DFT results

According to r²SCAN+rVV10, monoclinic InSbSe [P21/m] has a ΔEf of -0.4 eV/atom.

According to r²SCAN, hexagonal Pt2Te [P63/mmc] has a ΔEf of -0.2 eV/atom.

At the r²SCAN+rVV10 level, Bi2MgTiO6 [Pc] shows a ΔEf of -2.3 eV/atom.

At the r²SCANh level, Be8Ge7SiAs4P12 [P1] shows a ΔEf of -0.3 eV/atom.